Computed values

rigid-ion Morse (force field) run on SrCaTi2O6 (Cmcm) finished: cell volume per atom = 12 Å³ per atom
DFT (PBE) run on MoLaCdTlO6 (F-43m) finished: cell volume per atom = 14 Å³ per atom